Relaxed structures from a DFT study of a Ga vacancy near the interface of HfO2 on GaN(0001)

They can include metastable forms and reference structures, such as a clean host or a free molecule. Learned potentials proposed many of the starting structures, and made any amorphous part.

A periodic cell (Ga74H4Hf36N75O73, charge +1), relaxed in r2SCAN:
262
Lattice="11.4785 0 0 -0.4415 11.47 0 0.3635 -0.1144 23.3649" pbc="T T T"
N 6.717 0.441 0.077
N 0.577 1.653 0.122
N 8.899 2.625 0.066
N 5.751 3.421 0.072
N 4.876 6.402 0.133
N 10.255 7.886 0.072
N 0.98 10.291 0.091
N 2.544 4.017 0.152
N 10.953 4.746 0.158
N 1.842 7.059 0.178
N 7.002 8.643 0.192
N 4.16 9.367 0.192
N 3.647 1.022 0.304
N 8.003 5.651 0.256
N 9.323 10.96 0.296
Ga 4.347 4.596 0.737
Ga 0.55 8.463 0.682
Ga 8.823 9.098 0.686
Ga 2.791 10.629 0.717
Ga 8.473 0.871 0.79
Ga 5.38 1.658 0.84
Ga 10.687 2.943 0.791
Ga 7.519 3.814 0.786
Ga 1.235 5.299 0.821
Ga 9.822 6.134 0.823
Ga 5.842 10.096 0.816
Ga 2.241 2.241 0.902
Ga 6.636 6.874 0.947
Ga 3.55 7.64 0.905
Ga -0.342 11.435 0.946
N 4.439 4.593 2.727
N 0.505 8.422 2.684
N 8.882 9.161 2.697
N 2.732 10.704 2.716
N 8.465 0.787 2.752
N 5.376 1.566 2.78
N 2.266 2.28 2.83
N 10.666 3.022 2.775
N 7.564 3.839 2.76
N 1.347 5.336 2.775
N 9.766 6.123 2.779
N 6.67 6.877 2.845
N 3.581 7.646 2.825
N 5.837 9.999 2.772
N -0.38 11.454 2.845
Ga 6.706 0.295 3.416
Ga 3.612 1.004 3.395
Ga 8.894 2.56 3.409
Ga 5.788 3.355 3.402
Ga 2.694 4.083 3.407
Ga 11.073 4.82 3.406
Ga 8.014 5.608 3.441
Ga 4.896 6.349 3.412
Ga 1.783 7.13 3.37
Ga 10.219 7.921 3.361
Ga 7.136 8.688 3.397
Ga 4.065 9.459 3.362
Ga 0.982 10.173 3.376
Ga 9.31 10.933 3.389
Ga 0.498 1.776 3.452
N 3.615 1.016 5.35
N 1.803 7.124 5.325
N 10.213 7.902 5.332
N 4.065 9.445 5.311
N 0.96 10.184 5.331
N 9.331 10.94 5.35
N 6.705 0.258 5.368
N 0.507 1.784 5.397
N 8.896 2.55 5.379
N 5.801 3.332 5.367
N 2.722 4.082 5.375
N 11.095 4.834 5.374
N 8.007 5.607 5.403
N 4.926 6.362 5.352
N 7.139 8.656 5.364
Ga 3.587 7.656 5.875
Ga 2.727 10.693 5.947
Ga 11.546 -0.019 5.967
Ga 8.471 0.752 6
Ga 5.381 1.534 5.98
Ga 2.289 2.287 5.984
Ga 10.661 3.059 6.021
Ga 7.567 3.817 6.021
Ga 4.484 4.606 6.012
Ga 1.387 5.345 5.992
Ga 9.784 6.125 6
Ga 6.67 6.887 6.019
Ga 0.494 8.409 5.962
Ga 8.899 9.163 6.013
Ga 5.822 9.931 5.986
N 3.579 7.668 7.785
N 11.555 -0.011 7.919
N 5.405 1.521 7.932
N 2.31 2.277 7.945
N 0.494 8.409 7.915
N 2.726 10.679 7.89
N 8.484 0.727 7.958
N 10.679 3.061 7.996
N 7.568 3.803 7.99
N 4.506 4.64 7.991
N 1.418 5.341 7.977
N 9.782 6.115 7.966
N 6.646 6.878 8.018
N 8.913 9.155 7.982
N 5.83 9.892 7.952
Ga 3.645 0.97 8.516
Ga 1.867 7.176 8.476
Ga 4.036 9.389 8.498
Ga 0.959 10.192 8.534
Ga 6.71 0.203 8.561
Ga 0.538 1.754 8.559
Ga 8.903 2.509 8.576
Ga 5.779 3.309 8.603
Ga 2.771 4.053 8.574
Ga 11.122 4.863 8.604
Ga 8.003 5.607 8.587
Ga 4.817 6.48 8.608
Ga 10.24 7.889 8.622
Ga 9.38 10.935 8.613
Ga 7.165 8.638 8.66
N 3.698 0.856 10.439
N 2.17 7.277 10.411
N 3.964 9.079 10.448
N 6.724 0.062 10.506
N 0.566 1.743 10.526
N 8.92 2.464 10.548
N 2.838 3.968 10.532
N 8.1 5.534 10.52
N 0.97 10.199 10.47
N 5.785 3.215 10.564
N 11.24 4.878 10.611
N 10.34 7.864 10.591
N 7.268 8.614 10.632
N 9.437 10.95 10.578
N 3.65 7.586 10.702
Ga 2.369 2.12 11.05
Ga 7.568 3.757 11.034
Ga 8.461 0.632 11.149
Ga 10.725 3.044 11.052
Ga 1.643 5.391 11.06
Ga 0.652 8.439 11.113
Ga 2.753 10.547 11.093
Ga 5.444 1.335 11.15
Ga 5.778 9.736 11.218
Ga 11.631 -0.032 11.265
Ga 9.876 6.091 11.254
Ga 9.057 9.211 11.337
Ga 7.35 6.955 11.549
Ga 4.398 4.04 11.609
O 2.016 5.472 12.804
O 2.558 2.101 12.897
O 10.616 2.838 12.904
O 7.469 3.659 12.873
O 8.959 6.434 12.928
O 6.177 6.74 12.88
H 8.97 9.287 12.891
O 2.586 10.887 12.876
O 5.449 1.203 12.963
O 0.578 8.581 12.986
O 5.695 9.86 13.049
O 0.396 0.055 13.119
O 8.337 0.633 13.063
O 4.745 4.16 13.359
O 3.179 8.22 13.604
Hf 0.786 1.968 13.911
Hf 8.83 2.484 13.864
Hf 1.603 7.035 13.874
Hf 3.935 0.791 14.11
Hf 6.565 5.09 14.135
Hf 5.014 8.062 14.194
Hf 1.284 10.098 14.347
Hf 6.895 11.019 14.542
O 11.352 5.968 14.599
O 4.865 6.161 14.787
O 8.709 4.227 14.93
O 1.55 3.499 14.954
Hf 9.412 6.276 14.978
O 6.721 8.997 14.998
O 1.895 0.858 15.188
O 10.422 1.922 15.321
Hf 3.804 4.481 15.321
O 3.086 10.524 15.262
O 5.68 0.291 15.538
O 7.773 1.801 15.537
O 2.379 5.969 15.496
O 4.111 2.33 15.605
O 1.326 8.281 15.608
O 7.422 6.392 15.655
O 5.888 4.094 15.811
O 11.312 10.235 15.76
O 8.484 10.7 15.835
Hf 0.65 4.856 16.17
O 9.64 7.947 16.211
O 4.223 8.383 16.273
Hf 10.607 0.191 16.61
Hf 6.038 2.109 16.741
O 9.924 5.245 16.712
Hf 7.702 8.701 16.695
Hf 9.273 3.15 16.833
Hf 4.26 10.358 16.896
Hf 2.517 1.916 16.986
O 2.484 4.045 17.099
Hf 2.817 7.189 17.093
O 4.4 5.599 17.181
Hf -0.062 8.62 17.163
O 6.269 10.076 17.225
O 11.293 3.62 17.528
Hf 6.569 5.453 17.495
O 0.662 6.457 17.48
O 0.778 1.211 17.594
O 7.453 3.471 17.587
O 3.481 0.339 17.829
O 9.719 1.501 17.974
O 6.717 7.453 18.013
O 1.904 8.858 18.025
O 10.569 10.26 18.125
O 6.104 0.825 18.324
O 4.297 2.651 18.252
Hf 10.389 5.651 18.706
O 8.393 5.833 18.664
O 8.226 9.444 18.678
Hf 3.604 4.543 18.839
O 4.431 9.831 18.916
O 2.99 6.589 19.081
O 10.505 7.671 19.068
Hf 11.451 2.346 19.176
O 5.685 4.82 19.241
Hf 6.432 10.477 19.217
O 1.855 3.251 19.419
O 10.029 3.825 19.586
Hf 4.353 0.983 19.698
Hf 7.945 7.515 19.785
Hf 2.847 8.937 19.798
Hf 9.683 10.448 19.921
O 11.43 0.577 20.247
O 8.41 0.142 20.398
O 6.493 8.874 20.486
O 2.487 10.737 20.505
O 5.554 2.421 20.736
O 5.802 -0.007 20.788
O 1.407 7.93 20.915
O 3.776 4.643 20.988
O 9.867 5.997 20.969
O 9.087 8.729 21.006
O 2.823 1.596 21.129
O 1.151 5.258 21.1
O 4.034 7.884 21.095
O 7.889 3.434 21.23
Hf 6.054 4.353 21.164
O 6.85 6.387 21.174
O 11.222 9.854 21.17
O 11.466 2.837 21.296
Hf 10.883 7.793 21.275
Hf 7.159 1.323 21.494
Hf 1.917 3.394 21.546
Hf 2.653 6.419 21.497
Hf 1.425 -0.022 21.584
Hf 9.891 4.022 21.628
Hf 5.77 7.995 22.086
H 8.226 5.779 22.634
H 9.757 10.869 22.646
H 3.979 1.034 22.656

A periodic cell (Ga74H4Hf36N75O73, charge +3), relaxed in r2SCAN:
262
Lattice="11.4785 0 0 -0.4415 11.47 0 0.3635 -0.1144 23.3649" pbc="T T T"
N 8.895 2.603 0.048
N 6.718 0.423 0.073
N 0.574 1.635 0.109
N 5.748 3.41 0.07
N 4.872 6.39 0.149
N 10.268 7.872 0.071
N 0.985 10.273 0.103
N 2.542 4.008 0.157
N 10.956 4.734 0.156
N 1.847 7.047 0.213
N 7.008 8.624 0.2
N 4.159 9.344 0.202
N 3.644 1.003 0.299
N 8.006 5.638 0.256
N 9.326 10.943 0.292
Ga 4.347 4.582 0.739
Ga 0.552 8.452 0.696
Ga 8.831 9.081 0.674
Ga 2.791 10.611 0.72
Ga 8.475 0.85 0.785
Ga 5.378 1.639 0.83
Ga 10.683 2.923 0.766
Ga 7.523 3.795 0.769
Ga 1.231 5.284 0.832
Ga 9.825 6.123 0.815
Ga 5.846 10.083 0.814
Ga 2.236 2.221 0.889
Ga 3.557 7.624 0.933
Ga -0.342 11.419 0.94
Ga 6.636 6.856 0.952
N 8.463 0.759 2.746
N 7.561 3.811 2.746
N 4.435 4.571 2.74
N 0.506 8.398 2.712
N 8.886 9.141 2.689
N 2.731 10.681 2.723
N 5.368 1.539 2.773
N 2.26 2.252 2.824
N 10.662 2.996 2.765
N 1.342 5.317 2.798
N 9.767 6.102 2.775
N 5.831 9.978 2.769
N -0.381 11.43 2.844
N 6.664 6.853 2.857
N 3.577 7.623 2.864
Ga 6.704 0.274 3.406
Ga 3.607 0.98 3.394
Ga 0.493 1.749 3.445
Ga 8.889 2.531 3.392
Ga 5.79 3.322 3.382
Ga 2.686 4.047 3.388
Ga 11.06 4.79 3.391
Ga 8.017 5.574 3.414
Ga 4.894 6.323 3.423
Ga 1.778 7.108 3.387
Ga 10.21 7.899 3.355
Ga 7.139 8.676 3.375
Ga 4.065 9.446 3.366
Ga 0.98 10.158 3.376
Ga 9.311 10.911 3.383
N 10.196 7.875 5.338
N 7.142 8.648 5.341
N 4.061 9.428 5.324
N 0.956 10.159 5.34
N 9.331 10.914 5.349
N 6.698 0.231 5.359
N 3.603 0.984 5.358
N 0.498 1.748 5.398
N 8.88 2.517 5.365
N 5.797 3.29 5.352
N 2.702 4.038 5.368
N 11.078 4.796 5.38
N 8.015 5.565 5.376
N 4.923 6.331 5.401
N 1.798 7.095 5.403
Ga 1.364 5.275 5.948
Ga 6.723 6.875 5.947
Ga 3.601 7.663 5.868
Ga 0.454 8.411 5.942
Ga 8.462 0.72 5.989
Ga 5.375 1.493 5.977
Ga 2.274 2.243 5.989
Ga 10.639 3.008 6.004
Ga 7.558 3.784 6.002
Ga 4.466 4.528 5.962
Ga 9.772 6.097 5.99
Ga 8.889 9.149 6.015
Ga 5.824 9.912 5.987
Ga 2.719 10.665 5.974
Ga 11.096 11.419 5.977
N 8.475 0.691 7.945
N 5.388 1.478 7.931
N 6.705 6.869 7.947
N 3.591 7.648 7.87
N 5.834 9.867 7.935
N 2.711 10.632 7.912
N 11.115 11.404 7.939
N 2.286 2.257 7.958
N 10.646 3.002 7.979
N 7.541 3.776 7.977
N 4.467 4.561 7.968
N 1.38 5.287 8.043
N 9.762 6.087 7.964
N 0.471 8.373 7.952
N 8.907 9.13 7.988
Ga 1.826 7.114 8.141
Ga 4.925 6.373 8.23
Ga 3.623 0.933 8.523
Ga 6.708 0.172 8.571
Ga 0.514 1.707 8.555
Ga 8.859 2.466 8.565
Ga 5.768 3.253 8.596
Ga 2.744 4.006 8.613
Ga 11.035 4.79 8.568
Ga 7.989 5.567 8.584
Ga 10.199 7.857 8.648
Ga 4.069 9.42 8.629
Ga 0.964 10.152 8.593
Ga 9.367 10.913 8.625
Ga 7.15 8.638 8.667
N 3.639 0.892 10.433
N 4.57 6.873 10.438
N 6.743 0.119 10.51
N 0.516 1.688 10.519
N 8.828 2.442 10.533
N 8.006 5.528 10.518
N 4.099 9.386 10.501
N 0.967 10.079 10.536
N 5.713 3.224 10.555
N 2.72 3.971 10.639
N 11.027 4.738 10.58
N 10.219 7.828 10.613
N 7.217 8.635 10.636
N 9.417 10.943 10.596
Ga 10.606 2.908 11.041
Ga 1.309 5.117 11.042
Ga 5.403 1.327 11.114
Ga 2.305 2.059 11.072
Ga 7.496 3.747 11.055
Ga 2.776 10.544 11.134
Ga 8.439 0.636 11.183
Ga 9.774 6.043 11.259
N 4.214 6.306 11.318
Ga 0.405 8.434 11.32
Ga 8.963 9.225 11.344
Ga 5.763 9.836 11.258
Ga 11.176 11.39 11.288
Ga 7.335 6.986 11.557
Ga 4.362 3.967 11.669
O 1.398 6.778 11.713
O 5.407 1.312 12.925
O 2.548 2.123 12.894
O 10.577 2.841 12.896
O 7.43 3.651 12.895
O 8.924 6.408 12.932
O 6.225 6.778 12.936
H 8.939 9.28 12.901
O 2.59 10.932 12.911
O 0.388 0.13 13.13
O 8.334 0.645 13.102
O 0.484 8.787 13.142
O 5.743 9.924 13.117
O 4.667 4.254 13.399
O 3.304 8.024 13.413
Hf 0.762 2.039 13.938
Hf 8.809 2.5 13.899
Hf 1.581 7.203 13.854
Hf 3.96 0.851 14.114
Hf 6.637 5.135 14.182
Hf 5.077 8.08 14.232
Hf 1.24 10.278 14.399
O 11.411 5.979 14.455
Hf 6.942 10.987 14.589
O 1.557 3.705 14.696
O 8.716 4.27 14.927
O 4.992 6.195 14.884
Hf 9.473 6.322 14.965
O 6.836 8.958 14.991
O 1.891 0.972 15.223
O 10.46 1.979 15.343
O 3.079 10.597 15.291
Hf 3.867 4.498 15.363
O 2.441 6.02 15.359
O 5.721 0.325 15.528
O 1.385 8.358 15.522
O 7.832 1.839 15.605
O 4.129 2.348 15.642
O 7.513 6.419 15.704
O 5.94 4.098 15.828
O -0.138 10.302 15.841
O 8.535 10.708 15.875
Hf 0.696 4.881 16.105
O 9.713 7.974 16.204
O 4.244 8.425 16.217
Hf 10.593 0.229 16.658
O 10.019 5.284 16.653
Hf 7.745 8.658 16.726
Hf 6.078 2.122 16.767
Hf 9.3 3.202 16.852
Hf 4.292 10.386 16.898
O 2.479 4.045 17.018
Hf 2.848 7.198 17.047
Hf 2.564 1.901 17.067
O 4.398 5.601 17.186
Hf -0.014 8.665 17.185
O 6.311 10.072 17.192
O 0.741 6.512 17.354
O 11.346 3.669 17.521
Hf 6.584 5.466 17.514
O 0.801 1.225 17.63
O 7.485 3.503 17.625
O 3.504 0.324 17.88
O 9.741 1.558 18.001
O 6.698 7.453 18.049
O 1.96 8.882 17.977
O 10.576 10.276 18.156
O 6.109 0.805 18.317
O 4.304 2.666 18.272
O 8.467 5.897 18.597
Hf 10.452 5.678 18.672
O 8.25 9.415 18.693
Hf 3.596 4.564 18.844
O 4.475 9.79 18.895
O 2.985 6.608 19.036
O 10.674 7.68 19.053
Hf 11.461 2.366 19.177
O 5.687 4.831 19.248
Hf 6.455 10.454 19.209
O 1.879 3.279 19.396
O 10.043 3.865 19.556
Hf 4.374 0.975 19.736
Hf 7.948 7.494 19.827
Hf 2.881 8.917 19.778
Hf 9.7 10.449 19.946
O 11.446 0.59 20.266
O 8.426 0.135 20.391
O 6.521 8.877 20.518
O 2.532 10.722 20.515
O 5.574 2.409 20.744
O 5.829 -0.023 20.786
O 9.857 6.024 20.932
O 1.46 7.952 20.947
O 3.776 4.65 20.985
O 9.127 8.703 20.992
O 2.825 1.605 21.117
O 1.16 5.289 21.098
O 4.064 7.85 21.066
O 7.9 3.443 21.221
Hf 6.057 4.342 21.171
O 6.855 6.371 21.191
O 11.244 9.848 21.177
O 11.475 2.871 21.277
Hf 10.93 7.785 21.268
Hf 7.185 1.311 21.496
Hf 1.929 3.41 21.536
Hf 2.67 6.432 21.542
Hf 1.449 -0.034 21.581
Hf 9.891 4.047 21.601
Hf 5.771 7.99 22.099
H 8.216 5.775 22.637
H 9.768 10.861 22.643
H 3.979 1.01 22.651

A periodic cell (Ga74H4Hf36N75O73, charge +2, net moment 1 μB), relaxed in r2SCAN:
262
Lattice="11.4785 0 0 -0.4415 11.47 0 0.3635 -0.1144 23.3649" pbc="T T T"
N 6.722 0.429 0.075
N 0.579 1.639 0.121
N 8.906 2.614 0.059
N 5.754 3.409 0.076
N 4.883 6.392 0.141
N 10.263 7.88 0.072
N 0.986 10.281 0.095
N 2.55 4.006 0.158
N 10.961 4.737 0.156
N 1.85 7.052 0.183
N 7.007 8.633 0.2
N 4.164 9.355 0.203
N 3.651 1.007 0.304
N 8.01 5.644 0.256
N 9.329 10.95 0.297
Ga 4.352 4.586 0.735
Ga 0.557 8.455 0.681
Ga 8.829 9.089 0.68
Ga 2.794 10.616 0.718
Ga 8.478 0.86 0.784
Ga 5.383 1.642 0.835
Ga 10.693 2.932 0.781
Ga 7.527 3.802 0.772
Ga 1.242 5.292 0.817
Ga 9.832 6.127 0.816
Ga 5.847 10.088 0.815
Ga 2.245 2.227 0.894
Ga 6.64 6.864 0.949
Ga 3.558 7.628 0.911
Ga -0.337 11.422 0.947
N 8.471 0.773 2.749
N 7.576 3.823 2.748
N 4.447 4.58 2.736
N 0.514 8.411 2.69
N 8.894 9.151 2.694
N 2.739 10.689 2.724
N 5.381 1.546 2.777
N 2.272 2.263 2.826
N 10.675 3.011 2.77
N 1.355 5.328 2.775
N 9.781 6.114 2.774
N 3.59 7.633 2.84
N 5.84 9.987 2.774
N -0.372 11.44 2.848
N 6.678 6.863 2.855
Ga 6.715 0.281 3.412
Ga 3.617 0.99 3.392
Ga 0.504 1.763 3.446
Ga 8.905 2.544 3.398
Ga 5.804 3.332 3.377
Ga 2.693 4.066 3.388
Ga 11.083 4.807 3.398
Ga 8.033 5.587 3.416
Ga 4.903 6.336 3.414
Ga 1.788 7.119 3.37
Ga 10.228 7.911 3.357
Ga 7.148 8.684 3.379
Ga 4.071 9.448 3.362
Ga 0.987 10.162 3.379
Ga 9.318 10.922 3.385
N 5.825 3.297 5.343
N 1.811 7.114 5.34
N 10.223 7.893 5.336
N 4.07 9.431 5.327
N 0.966 10.172 5.34
N 9.338 10.93 5.348
N 6.713 0.236 5.369
N 3.619 1 5.354
N 0.511 1.771 5.393
N 8.906 2.533 5.372
N 2.715 4.062 5.36
N 11.11 4.822 5.372
N 8.038 5.58 5.378
N 4.94 6.344 5.388
N 7.155 8.659 5.351
Ga 4.486 4.536 5.938
Ga 6.736 6.881 5.943
Ga 3.583 7.653 5.868
Ga 11.548 -0.028 5.964
Ga 8.478 0.739 5.995
Ga 5.39 1.508 5.972
Ga 2.287 2.268 5.978
Ga 10.667 3.047 6.014
Ga 7.582 3.798 6.005
Ga 1.396 5.332 5.991
Ga 9.805 6.113 5.991
Ga 0.499 8.401 5.969
Ga 8.913 9.159 6.011
Ga 5.83 9.916 5.987
Ga 2.729 10.682 5.954
N 3.608 7.632 7.835
N 11.552 -0.015 7.918
N 5.408 1.494 7.927
N 2.309 2.268 7.94
N 4.515 4.558 7.932
N 0.511 8.398 7.932
N 2.731 10.656 7.908
N 8.48 0.716 7.957
N 10.681 3.057 7.99
N 7.576 3.791 7.977
N 1.434 5.338 7.99
N 9.804 6.109 7.96
N 6.724 6.868 7.96
N 8.917 9.149 7.983
N 5.827 9.869 7.968
Ga 4.936 6.366 8.192
Ga 3.642 0.965 8.513
Ga 1.868 7.16 8.495
Ga 4.044 9.381 8.516
Ga 0.95 10.194 8.542
Ga 6.713 0.189 8.566
Ga 0.534 1.75 8.558
Ga 8.908 2.497 8.574
Ga 5.804 3.267 8.596
Ga 2.773 4.038 8.573
Ga 11.129 4.852 8.602
Ga 8.042 5.58 8.582
Ga 10.242 7.885 8.624
Ga 9.378 10.934 8.616
Ga 7.174 8.632 8.666
N 3.676 0.892 10.435
N 6.702 0.062 10.511
N 0.55 1.768 10.522
N 8.906 2.469 10.543
N 2.842 4.001 10.527
N 8.094 5.539 10.514
N 2.116 7.37 10.471
N 3.866 9.119 10.51
N 0.921 10.242 10.475
N 5.779 3.22 10.554
N 11.23 4.89 10.607
N 10.305 7.878 10.594
N 7.231 8.608 10.633
N 9.408 10.961 10.58
N 3.501 7.728 10.713
Ga 7.56 3.764 11.037
Ga 5.428 1.344 11.149
Ga 2.348 2.152 11.053
Ga 10.705 3.056 11.056
Ga 1.616 5.384 11.078
Ga 0.575 8.505 11.14
Ga 2.685 10.624 11.105
Ga 8.438 0.645 11.161
Ga 11.589 0.007 11.276
Ga 9.865 6.098 11.258
Ga 9.021 9.225 11.338
Ga 5.774 9.753 11.255
Ga 4.397 4.03 11.621
Ga 7.356 6.953 11.57
O 1.982 5.484 12.809
O 2.537 2.127 12.894
O 10.601 2.855 12.905
O 7.462 3.666 12.873
O 8.943 6.446 12.921
O 6.161 6.741 12.88
H 8.936 9.294 12.89
O 2.564 10.909 12.888
O 5.42 1.234 12.956
O 0.571 8.613 13.001
O 0.367 0.083 13.124
O 8.319 0.645 13.071
O 5.673 9.879 13.07
O 4.736 4.174 13.364
O 3.218 8.167 13.527
Hf 0.772 1.995 13.924
Hf 8.818 2.495 13.878
Hf 1.604 7.062 13.882
Hf 3.928 0.806 14.124
Hf 6.565 5.095 14.148
Hf 5.021 8.065 14.223
Hf 1.254 10.141 14.368
O 11.347 5.986 14.598
Hf 6.9 11.036 14.576
O 4.875 6.165 14.806
O 8.688 4.241 14.936
O 1.547 3.516 14.961
Hf 9.41 6.29 14.986
O 6.748 9.007 14.987
O 1.885 0.869 15.187
O 10.414 1.945 15.331
Hf 3.801 4.493 15.335
O 3.074 10.526 15.259
O 5.663 0.305 15.54
O 7.764 1.8 15.543
O 2.38 5.988 15.494
O 4.097 2.344 15.61
O 1.331 8.31 15.597
O 7.42 6.409 15.661
O 5.884 4.099 15.818
O 11.293 10.248 15.774
O 8.486 10.717 15.853
Hf 0.647 4.876 16.172
O 9.642 7.958 16.215
O 4.221 8.39 16.262
Hf 10.6 0.208 16.628
O 9.927 5.258 16.709
Hf 7.702 8.702 16.7
Hf 6.029 2.12 16.754
Hf 9.271 3.166 16.846
Hf 4.25 10.368 16.899
Hf 2.514 1.936 17
O 2.483 4.066 17.104
Hf 2.817 7.195 17.103
O 4.4 5.612 17.189
Hf -0.061 8.632 17.172
O 6.264 10.085 17.212
O 11.295 3.644 17.542
Hf 6.567 5.462 17.502
O 0.668 6.479 17.475
O 0.773 1.225 17.593
O 7.449 3.479 17.592
O 3.477 0.352 17.832
O 9.716 1.519 17.985
O 6.712 7.462 18.02
O 1.911 8.871 18.024
O 10.569 10.27 18.135
O 4.304 2.663 18.247
O 6.1 0.826 18.326
Hf 10.392 5.658 18.714
O 8.397 5.843 18.662
O 8.224 9.45 18.679
Hf 3.606 4.552 18.845
O 4.432 9.827 18.91
O 2.989 6.596 19.087
O 10.513 7.68 19.068
Hf 11.451 2.354 19.182
O 5.686 4.829 19.247
Hf 6.429 10.479 19.213
O 1.867 3.241 19.414
O 10.023 3.829 19.59
Hf 4.352 0.991 19.706
Hf 7.945 7.522 19.789
Hf 2.849 8.945 19.803
Hf 9.681 10.455 19.929
O 11.431 0.583 20.25
O 8.407 0.146 20.396
O 6.494 8.882 20.493
O 2.491 10.746 20.506
O 5.556 2.425 20.734
O 5.799 -0.004 20.788
O 1.409 7.938 20.92
O 3.777 4.648 20.993
O 9.872 6.001 20.966
O 9.088 8.733 21.009
O 2.828 1.601 21.138
O 1.155 5.261 21.09
O 4.036 7.889 21.098
O 7.889 3.438 21.236
Hf 6.057 4.356 21.167
O 6.853 6.39 21.177
O 11.221 9.861 21.177
O 11.473 2.843 21.295
Hf 10.886 7.799 21.274
Hf 7.16 1.323 21.494
Hf 1.925 3.4 21.544
Hf 2.653 6.425 21.494
Hf 1.425 -0.016 21.587
Hf 9.893 4.024 21.627
Hf 5.774 7.992 22.086
H 8.229 5.779 22.636
H 9.769 10.858 22.648
H 3.983 1.015 22.655
